Calculated properties

Q: What does vdW-DF2 give for IrGe2 [Fm-3m]?
A: The density of states within about 0.2 eV of the Fermi level is 0.460 states/eV per atom, the mean Fermi velocity is 6.737 10⁵ m/s, the shear modulus (Hill average) is 19.49 GPa, the Young's modulus (Hill average) is 55.30 GPa, the elastic constant C11 is 141.3 GPa and the elastic constant C12 is 99.77 GPa.

Task: estimate the MS-PBEl result for La2Pd2Sn [P4/mbm] (on the lattice of U2Pd2Sn).
Answer: density of states within about 0.2 eV of the Fermi level 0.584 states/eV per atom

Task: estimate the r2SCAN meta-GGA result for W2Co3PtNi2 [Pmm2] (on the lattice of Fe2Co3PtNi2).
Answer: density of states within about 0.2 eV of the Fermi level 0.740 states/eV per atom, shear modulus (Hill average) 131.7 GPa, Young's modulus (Hill average) 350.3 GPa, Poisson's ratio (Hill average) 0.330, longitudinal speed of sound in a polycrystal 5.834 km/s and transverse speed of sound in a polycrystal 2.941 km/s

Task: estimate the DFT-LDA result for ScZrB4 [P6/mmm].
Answer: density of states within about 0.2 eV of the Fermi level 0.237 states/eV per atom

Q: What does MS0 give for Ti4B2SnPb [P2/m]?
A: The density of states within about 0.2 eV of the Fermi level is 0.325 states/eV per atom.

Task: estimate the AM05 result for Ga2CuAg2 [C2/m].
Answer: density of states within about 0.2 eV of the Fermi level 0.288 states/eV per atom

Q: What does rev-vdW-DF2 give for ZrTi2Se6 [C2/m] (+1% biaxial strain in the (001) plane)?
A: The density of states within about 0.2 eV of the Fermi level is 0.232 states/eV per atom, the energy relative to the unstrained cell is 0.779 meV/atom and the mean in-plane stress, positive in tension is 0.574 GPa.

Q: What does r²SCAN+rVV10 give for Hf6NiBi2 [P-62m]?
A: The density of states within about 0.2 eV of the Fermi level is 0.551 states/eV per atom.

Q: What does WC give for NbZrHfN3 [P3m1]?
A: The density of states within about 0.2 eV of the Fermi level is 0.339 states/eV per atom.

Task: estimate the HSE06 hybrid DFT result for InCdCu2Ag2Sc2 [P-4m2].
Answer: density of states within about 0.2 eV of the Fermi level 0.415 states/eV per atom, shear modulus (Hill average) 30.88 GPa, Young's modulus (Hill average) 83.26 GPa, elastic constant C11 152.2 GPa, elastic constant C12 37.03 GPa and elastic constant C13 85.27 GPa

Q: What does WC give for IrRu [P-3m1] (ε_biax = -1% in the (0001) plane) (remark: doubtful: the average over energy may be far from the value at the Fermi level itself, and can even change the other way)?
A: The density of states within about 0.2 eV of the Fermi level is 0.886 states/eV per atom.

Q: What does r2SCAN meta-GGA give for inverse Heusler CoMn2Ge (under uniaxial strain of +3.6% in the [110] direction)?
A: The density of states within about 0.2 eV of the Fermi level is 0.707 states/eV per atom, the mean Fermi velocity is 3.310 10⁵ m/s, the spin polarisation near the Fermi level is -30.04 % and the largest spin moment on one atom is 3.125 μB.

Q: What does GFN1-xTB (tight binding) give for Nb2WS6 [P-6m2] (remark: doubtful: it relaxed to a cell whose proportions differ from the given one's by over 8%)?
A: The density of states within about 0.2 eV of the Fermi level is 0.564 states/eV per atom, the shear modulus (Hill average) is 20.73 GPa, the Young's modulus (Hill average) is 55.95 GPa, the elastic constant C11 is 132.5 GPa, the elastic constant C12 is 32.35 GPa and the elastic constant C13 is 27.25 GPa.

Task: estimate the PBEsol+SOC result for Al3PtRu2 [P4/mmm] (at 5 gigapascals).
Answer: density of states within about 0.2 eV of the Fermi level 0.483 states/eV per atom

Q: What does r²SCAN+rVV10 give for Au3AgNi2Cr2 [Fmmm]?
A: The density of states within about 0.2 eV of the Fermi level is 0.668 states/eV per atom, the spin polarisation near the Fermi level is 55.12 % and the largest spin moment on one atom is 3.704 μB.

Task: estimate the r²SCAN+D3(BJ)-ATM result for Si2C3 [Imma] (at the lattice parameters of Ge2C3).
Answer: density of states within about 0.2 eV of the Fermi level 0.269 states/eV per atom

Q: What does HSE06 hybrid DFT give for Sn2HgLu [P4/nmm] (at the lattice parameters of LuGaSn2) (remark: doubtful)?
A: The density of states within about 0.2 eV of the Fermi level is 0.389 states/eV per atom.

Q: What does r2SCAN meta-GGA give for Ni2CuSe4 [C2/m] (at the lattice parameters of CuFe2Se4)?
A: The density of states within about 0.2 eV of the Fermi level is 0.595 states/eV per atom.

Task: estimate the r2SCAN meta-GGA result for Pb3SiSe [Imma].
Answer: density of states within about 0.2 eV of the Fermi level 0.331 states/eV per atom

Q: What does GGA-PBEsol give for Ru6AgPt [P4/mmm] (at the lattice parameters of PtAgCu6)?
A: The density of states within about 0.2 eV of the Fermi level is 1.058 states/eV per atom.

Task: estimate the optPBE-vdW result for SnZrSSe3 [Cm].
Answer: density of states within about 0.2 eV of the Fermi level 0.228 states/eV per atom

Task: estimate the PBEsol+SOC result for Sn2ZrSe6 [P-31m].
Answer: density of states within about 0.2 eV of the Fermi level 0.206 states/eV per atom

Task: estimate the r²SCAN+rVV10 result for titanium(IV) selenide [R-3m] (ε_biax = +1.6% in the (0001) plane) (remark: doubtful: the average over energy may be far from the value at the Fermi level itself, and can even change the other way).
Answer: density of states within about 0.2 eV of the Fermi level 0.194 states/eV per atom

Q: What does AM05 give for ZrNb2Si3Ge3 [C2]?
A: The density of states within about 0.2 eV of the Fermi level is 0.240 states/eV per atom.